When Ni2PtSi (Pmm2) is calculated with GGA-PBE (remark: doubtful: the average over energy may be far from the value at the Fermi level itself, and can even change the other way), the density of states within about 0.4 eV of the Fermi energy is 0.757 states/eV per atom. When tetragonal dihafnium nitride (P42/mnm) is calculated with GGA-PBE, the density of states within about 0.4 eV of the Fermi energy is 0.422 states/eV per atom. We ran GGA-PBEsol on tetragonal CoNiAg2Cu4 (P4/mmm) ((1+1) SL) (remark: not the ground state) and found that its density of states within about 0.4 eV of the Fermi energy is 0.801 states/eV per atom, its spin polarization near the Fermi level is -52.55 % and its max. atomic spin moment m_s is 1.452 μ_B. When NbMoSe2S2 (P-6m2) (2 + 2 superlattice) is calculated with PBE+D3(BJ) (remark: doubtful), the density of states within about 0.4 eV of the Fermi energy is 0.427 states/eV per atom.